DFT results

cubic Co3NiAl4 [No. 229]; HSE06 (remark: doubtful); volume per atom 11.9 Å3/atom
monoclinic CuZnGaSe3 [No. 8]; r2SCAN; calculated Eg 0.43 eV